Calculated properties

Crystal  Symmetry  Case  Functional  Result
HfTiN2  P4/mmm  on the lattice of HfZrN2  GGA-PBEsol  C13 77.66 GPa; C33 386.6 GPa; C44 127.9 GPa; Poisson's ratio from the Hill-averaged bulk and shear moduli 0.199; polycrystalline P-wave velocity 6.342 km/s; aggregate shear-wave velocity V_S 3.887 km/s
Ba2TiSnO6  P4/mmm  +3% biaxial strain in the (001) plane, other dimensions held  GGA-PBEsol  avg. in-plane stress (+ = tension) 9.699 GPa